- amorphous SiO2 with 4.1 OH per nm², reaction O-H* + O-Hf(NEt2)3* → (O)2Hf(NEt2)2* + HNEt2 (later ligand exchange; following O-H* + Hf(NEt2)4 → O-Hf(NEt2)3* + HNEt2; the grafted Hf is bonded to one O of the surface), 1.45 nm² cell: r2SCAN+rVV10 (remark: may be largely strain; one patch of a glass that a learned potential made) new Hf-O bond length in the product 1.97 angstrom